Task: estimate the r²SCAN result for an O interstitial complexed with a Ta-on-Hf substitution in HZO (HfZrO4) [No. 7] (ferroelectric orthorhombic phase with alternating (001) planes of Hf and Zr, q = +1, at the O site neighboring 2 Zr at 2.04–2.16 Å and 1 Hf at 2.13 Å) (remark: such values missed their lab check, which had only other elements).
Answer: ΔEB(Zr 3d) w.r.t. perfect bulk (initial-state approx., 1 atom, 2.7 Å from defect center) 0.10 eV, ΔEB(Zr 3d) w.r.t. perfect bulk (initial-state approx., 1 atom, 2.9 Å from defect center) 0.13 eV, ΔEB(Hf 4f) w.r.t. perfect bulk (initial-state approx., 1 atom, 3.5 Å from defect center) 0.32 eV and ΔEB(Hf 4f) w.r.t. perfect bulk (initial-state approx., 1 atom, 3.9 Å from defect center) 0.19 eV